DFT results

When a surface Hf atom (bonded to 4 O and 2 F, and to F of the adsorbate; 1.0 Å below the adsorbate-free surface's top heavy atom) beside reacted MoF6 (split into F5Mo (on Hf and O) and F (on Hf)) on monoclinic HfO2 with a fluorinated (001) face carrying bridging fluorine at an areal density of 7.6 nm⁻² (adsorbed at an areal density of 0.95/nm²) is calculated with PBEsol ΔSCF on r²SCAN+rVV10 geometries (remark: its lab check passed, but had no case like this; one of several forms of this termination; the surface is metastable, as it has a lower form; other products may be lower; less sure for a transition metal in a compound), the Hf 4f7/2 binding energy shift relative to the substrate peak is 0.17 eV.